r²SCAN+U run on CuHg(SeO3)2 (P21/c) finished: Hg quadrupolar coupling magnitude = 236 MHz, highest NQR transition frequency for Hg = 121 MHz
r2SCAN run on RhAu2Ga8 (C2/m, no. 12) finished: gold electric field gradient (V_zz) = 7.34 ×10²¹ V/m², EFG asymmetry (Au) = 0.07, Au quadrupolar coupling magnitude = 97.1 MHz, highest NQR transition frequency for Au = 48.6 MHz
r²SCAN+rVV10 run on ZnAu2F8 (C2/m, no. 12) finished: Au quadrupolar coupling magnitude = 411 MHz, highest NQR transition frequency for Au = 206 MHz
r2SCAN run on In3AlP4 (P-43m, no. 215), V_Al^× defect, in the aluminum-rich limit (remark: ends as P on Al's site beside a vacancy of P) finished: defect formation energy = 4.52 eV
r²SCAN + spin-orbit coupling run on LaNiPt2 (R-3m, no. 166) finished: orbital moment of Pt for c-axis magnetisation = 0.016 μB
r²SCAN+rVV10 run on Au(111)/Mo2B(101) interface finished: work of adhesion (capped at twice the metal surface energy) = 2.03 J/m²
HSE06 + spin-orbit coupling run on 21R-SiC (R3m), holes finished: Seebeck coefficient at 900 K and a carrier concentration of 1e+18 cm⁻³ = 743 μV/K, Seebeck coefficient at 900 K and a carrier concentration of 1e+19 cm⁻³ = 545 μV/K, Seebeck coefficient at 900 K and a carrier concentration of 1e+20 cm⁻³ = 348 μV/K
r2SCAN run on CaAgVO4 (Pnma, no. 62), 300 K finished: a-axis phonon thermal conductivity κ_ph = 2.6 W/m-K, κ_ph ∥ b = 1.7 W/m-K, lattice thermal conductivity along [001] = 1.6 W/m-K